| Formula | Theory | Enthalpy of formation [eV/atom] |
|---|---|---|
| PrLuO3 perovskite | r²SCAN+rVV10 | -3.78 |